Simulation summary

Y5Bi4Sb in I4/m, tetragonal; HSE06; computed band gap with spin-orbit coupling 0.00 eV
Mg2Pd4AuSb in R-3m; HSE06; computed band gap with spin-orbit coupling 0.00 eV